{"compound": "Au3Sc", "space_group": "P6_3/mmc, No. 194", "method": "LAK", "density of states within about 0.4 eV of the Fermi level [states/eV per atom]": 0.461}
{"compound": "HfGeSiN4", "space_group": "I2_12_12_1, No. 24", "method": "DFT-PBEsol", "remark": "doubtful", "formation energy [eV/atom]": -0.89}
{"compound": "HfYC4", "space_group": "Pmmm, No. 47", "method": "PW91", "remark": "doubtful: it includes the strain energy of another functional's geometry", "formation energy [eV/atom]": 0.23}
{"compound": "BiSbSe3", "space_group": "Pnma", "system": "(100) surface, 17.4 Å film", "method": "PW91", "calculated smallest direct gap [eV]": 1.091}
{"compound": "Zn4MgO5", "space_group": "Cm, No. 8", "method": "DFT-PBE", "remark": "doubtful: it includes the strain energy of another functional's geometry", "formation energy [eV/atom]": -1.65}
{"compound": "MnTiSr2O6", "space_group": "P4/mmm, No. 123", "method": "rSCAN", "largest spin moment on one atom [μB]": 2.708}
{"compound": "Co3Ru2Si5", "space_group": "P4/mmm, No. 123", "system": "(110) surface plane, film thickness 4.1 Å", "method": "DFT-PBE", "density of states within about 0.2 eV of the Fermi level [states/eV per atom]": 0.636}
{"compound": "LaOBiS2", "space_group": "P4/nmm, No. 129", "system": "two-dimensional crystal, 1-layer-thick film", "method": "PBE+D3(BJ)", "electron affinity [eV]": 4.26}
{"compound": "Ta6C5Si", "space_group": "C2/m", "method": "PET-OMAD-S (machine-learned potential)", "formation energy [eV/atom]": -0.40}
{"compound": "C15 Rh2Y", "method": "DFT-PBEsol", "lattice constant a [Å]": 7.441, "lab value": "a = 7.459 Å (C15 Cu2Mg type)"}
{"compound": "Ti3ZrSi8", "space_group": "Amm2, No. 38", "method": "DFT-PBEsol", "density of states within about 0.4 eV of the Fermi level [states/eV per atom]": 0.288}
{"compound": "W", "space_group": "Im-3m", "system": "(111) surface, 12.9 Å film", "method": "DFT-PBE", "mean distance to the nearest neighbour [Å]": 2.646, "distance between the film's outermost nuclei [Å]": 11.44, "shortest distance between two atoms [Å]": 2.509}